First-principles data

| Compound | Space group | Case | Theory | Solar absorptance of a flat surface [%] | Light transmittance τ_v of a layer of thickness 10 nm under daylight illumination [%] | Width of the photon-energy interval showing hyperbolic behaviour [eV] | Difference in %R between polarizations (λ = 633 nm) [points] |
|---|---|---|---|---|---|---|---|
| YNi2O4 | I41/a | wavelength: 633, thickness: 10 | DFT (r2SCAN) | 75 | 66 | 0.53 | 10 |